Simulation summary

Crystal, Space group, Method, Longitudinal speed of sound [km/s], Transverse speed of sound [km/s], Debye temperature [K], experiment
divanadium carbide, Pbcn, DFT (r2SCAN), 8.53, 4.61, 692, "V2C (phase not stated): Debye temperature = 490 K (calorimetric, low-temperature specific heat)"
CrB-type ZrNi, -, vdW-DF-cx, 5.15, 2.26, 294, Debye temperature = 270 K (CrB type)